{"formula": "Rb2TeCl3Br3", "sg": "R3m", "xc": "PET-OMAD-S+D3(BJ) (machine-learned potential)", "E_form [eV/atom]": -1.37}